Computed values

Within PBE0-D3(BJ) on r2SCAN+rVV10 geometries, the reaction Na-O + NH3 → Na-NH2 + H-O of one molecule with one Na-O bond in Na2Si2O5 glass (d(Na–O) = 2.2 Å, site selected for a low-lying TS and product, Na attacked (3 O neighbours), O leaving (1 Si + 2 Na, at 87° and 145° to the bond)) (remark: barely checked against measurements; a learned potential made the glass; other bonds change too; probably about 0.2 eV too low, to judge by coupled cluster on molecules; the search is unsure in glasses with a metal; includes a lasting rearrangement of the glass) is found to have a transition-state energy (relative to the free gas and the empty glass) of 0.39 eV.